According to r2SCAN, orthorhombic Na2Zn2Si2O7 (No. 40) has a modulus of rigidity of 41 GPa and an E-modulus of 103 GPa. At the HSE06 level, monoclinic AgPtO2 (No. 10) shows a computed minimum direct band gap of 1.93 eV. At the r2SCAN level, diopside (CaMgSi2O6) (C2/c) shows a static dielectric constant of 8.1. Measurements on CaMgSi2O6 (C2/c) find a static permittivity of 7.16 (diopside, 60 Hz, 250 mesh powder in liquid, powder in dielectric liquid). According to r2SCAN, Mn2Fe3Al3 (Immm) has a magnetic moment per atom of 1.72 μ_B/atom. At the r²SCAN+U level, Ca4Fe9O17 (P1) shows a V/N of 11.9 Å^3/atom. At the r²SCAN+rVV10 level, orthorhombic Na2DyCl5 (No. 62) shows a formation energy per atom of -2.43 eV atom⁻¹. At the G0W0@r²SCAN, with spin-orbit coupling where it matters, averaged at 300 K, over all directions level, orthorhombic Bi2TiO5 (No. 36) shows an average hole effective mass (G0W0) of 1.44 m_e. According to r2SCAN, MgSb2O6 (P42/mnm) has a ρ_calc of 5.99 g/cm³, an E_hull (compound itself excluded from the hull) of -139 meV atom⁻¹ and an atomisation energy per atom of 4.60 eV atom⁻¹. Measurements on it find a density of 5.7 g/cm³ (bystromite).